[PBEsol] (010)-oriented orthorhombic RuRhCoAl₃ surface (space group Amm2, #38), 4.1 Å film: work function = 4.85 eV
[PET-OMat-S (machine-learned potential)] monoclinic ScGa₃In₂N₆ (space group Pm, #6): volume = 11.4 Å³/atom